crystal; symmetry; theory; result
Sr2Sc2O5; Ima2; HSE06 hybrid DFT; energy of formation -3.30 eV/atom
CuInZrSe₃; Cmcm, No. 63; r²SCAN+rVV10; net moment 0.00 μB/atom